Simulation summary

gaseous Pd(allyl)(NH2), name: (allyl)(amido)palladium
functional: ωB97M-V without VV10//ωB97X-D3(BJ)
remark: not checked against measurements
α$_{iso}$ (static, electronic): 12.8 Å³

gaseous CBrI, name: bromoiodomethylene
functional: ωB97M-V without VV10//ωB97X-D3(BJ)
remark: not checked against measurements
α$_{iso}$ (static, electronic): 10.9 Å³

gaseous Zn(MeCp)2, name: bis(methylcyclopentadienyl)zinc
functional: ωB97M-V without VV10//ωB97X-D3(BJ)
remark: not checked against measurements
α$_{iso}$ (static, electronic): 23.3 Å³

gaseous CHBrI, name: bromoiodomethyl radical
functional: ωB97M-V without VV10//ωB97X-D3(BJ)
remark: not checked against measurements
α$_{iso}$ (static, electronic): 10.4 Å³

gaseous Ta(NMe2), name: (dimethylamido)tantalum
functional: ωB97M-V without VV10//ωB97X-D3(BJ)
remark: not checked against measurements
α$_{iso}$ (static, electronic): 17.4 Å³

gaseous Ga(OMe), name: methoxogallium
functional: ωB97M-V without VV10//ωB97X-D3(BJ)
remark: not checked against measurements
α$_{iso}$ (static, electronic): 7.76 Å³

gaseous SiCl3(OtBu), name: (tert-butoxy)trichlorosilane
functional: ωB97M-V without VV10//ωB97X-D3(BJ)
remark: not checked against measurements
α$_{iso}$ (static, electronic): 17.2 Å³

gaseous SnMe2(CF3), name: dimethyl(trifluoromethyl)tin
functional: ωB97M-V without VV10//ωB97X-D3(BJ)
remark: not checked against measurements
α$_{iso}$ (static, electronic): 12.7 Å³

gaseous NiF(acac), name: (acetylacetonato)fluoronickel
functional: ωB97M-V without VV10//ωB97X-D3(BJ)
remark: not checked against measurements
α$_{iso}$ (static, electronic): 14.0 Å³

gaseous COF2, name: carbonyl fluoride
functional: ωB97M-V without VV10//ωB97X-D3(BJ)
remark: not checked against measurements
α$_{iso}$ (static, electronic): 2.78 Å³

gaseous MgI2, name: magnesium diiodide
functional: ωB97M-V without VV10//ωB97X-D3(BJ)
remark: not checked against measurements
α$_{iso}$ (static, electronic): 14.3 Å³

gaseous SnFCl3, name: trichlorofluorotin
functional: ωB97M-V without VV10//ωB97X-D3(BJ)
remark: not checked against measurements
α$_{iso}$ (static, electronic): 11.5 Å³